substitutional nitrogen (N_O) near the interface in an amorphous HfO2-on-InGa3Zn2O8 stack, both layers amorphous, d_int = 2.3 Å (in a-InGa3Zn2O8, from interface #1) by HISS (remark: one site in one model; includes a wider rearrangement of the stack; the same calculation in HSE06 missed its lab check) → trap energy ET − EV for the +1/0 transition, with respect to the a-InGa3Zn2O8 valence band 2.67 eV